When W substituting for Cd in stannite Cu2CdSiTe4 (space group I-42m) (1 in 4) is calculated with r²SCAN+rVV10 (remark: doubtful: the moment doesn't fit the electron count, so bands are partly filled on this k-mesh), the net μ_spin per cell is 1.852 μB and the maximum atom-resolved spin moment is 1.068 μB. When a neutral Zn-on-Al antisite in LaPd4ZnAl2 (space group R-3m) (32-atom cell, from the pure elements) is calculated with PET-OMat-S (machine-learned potential), the ΔEf is 0.7 eV. We ran PBEsol on a neutral vacant zinc site (VZn) (next to 3 Al and 9 Zn) in Al3Zn4 (space group P6_3/m) (calculated in a cell of 28 atoms) and found that its mean density of states in a window of roughly ±0.4 eV centred on EF is 0.349 states/eV per atom. When selenium substituting for arsenic (SeAs) (site 2 of 6) in As6Ga3In4Sb (space group Cm) (substitution level 1/18) is calculated with PET-OMAD-S+D3(BJ) (machine-learned potential), the substitutional energy is -0.5 eV. We ran PBEsol on the (001) face of Au2Nb (space group Cmcm) (t_film = 12.0 Å) and found that its calculated bandgap is 0.0 eV. We ran PBEsol on the (100) face of β-silver gallium oxide (t_film = 8.2 Å) and found that its electron affinity χ is 5.4 eV. We ran PET-OMAD-S (machine-learned potential) on Ba4Ca3Ge4Mg (space group Pm) and found that its VRH shear modulus G is 18.19 GPa, its polycrystalline Young's modulus (Hill) is 45.65 GPa, its highest zone-center phonon frequency of the computed cell is 200.7 cm⁻¹, its excess enthalpy over a mechanical mixture of Pnma BaCaGe and Pnma BaMgGe is 4.867 meV atom⁻¹, its VRH Poisson's ratio is 0.255 and its polycrystalline longitudinal sound velocity is 3.541 km/s. We ran HISS+SOC on a nanosheet of MgO3Sn2 (space group Pmm2) (layer count 2) and found that its calculated bandgap is 2.2 eV. When antimony substituting for tellurium (SbTe) in BiBrCa4Te2 (space group I4/mmm) (substitution level 1/10) is calculated with HSE06 (remark: doubtful: the k-mesh, or the interpolation on it, may be too coarse), the calculated widest DOS gap near the Fermi level EF is 1.449 eV, the net μ_spin per cell is 1 μB and the maximum atom-resolved spin moment is 0.133 μB. When a neutral Ni-on-In antisite in Ti2Pd2Ni2InAl (space group P-4m2) (32-atom cell, from the pure elements) is calculated with r²SCAN, the ΔEf is 0.8 eV. We ran vdW-DF2 on the (010) face of AlGaS3 (space group Pnma) (t_film = 5.3 Å) and found that its electron affinity χ is 4.6 eV. When ordered Cs0.5Rb0.5CO (space group Cmcm) is calculated with r²SCAN (remark: doubtful), the hole effective mass (harmonic mean over directions) is 3.562 m0. When iron substituting for nickel (FeNi) (site 1 of 2) in G-phase Al16Ni7Ti6 (substitution level 1/7) is calculated with LDA, the mean density of states in a window of roughly ±0.4 eV centred on EF is 0.497 states/eV per atom. We ran HSE06 on the (010) surface of Ga2S3 (space group Cm) (7.3 Å film) (remark: doubtful: the cells may differ in a second way, such as a distortion that only some of them made, so their differences needn't come from the stated change) and found that its calculated Eg (direct) is 3.599 eV. When bulk Ga2S3 (Cc) is measured, the band gap is 2.8 eV. We ran PBEsol on a neutral vacant iron site (VFe) in BaEuFe2O5 (space group P4/mmm) (calculated in a cell of 36 atoms) (remark: not the ground state) and found that its average outward displacement of the defect's nearest neighbors is 0.179 angstrom and its max. displacement of host atoms is 0.234 angstrom. We ran PBEsol+DMFT on the (110) face of MgNNi (space group P4/mmm) (t_film = 8.8 Å) and found that its maximum dynamically screened moment of a d shell in the paramagnetic state is 0.240 μB, its largest instantaneous d-shell magnetic moment is 1.058 μB and its mass enhancement m*/m is 1.666.